Calculated properties

Q: What does HSE06 on r2SCAN+rVV10 geometries give for layered hexagonal (held flat) AlN with Sc on 50% of the cation sites, with the dopants filling whole columns along c (stress-free, Al24Sc24N48 cell) (remark: not checked against measurements)?
A: The highest occupied level relative to that of the wurtzite phase, aligned at the anions is 1.18 eV and the lowest unoccupied level relative to that of the wurtzite phase, aligned at the anions is -0.54 eV.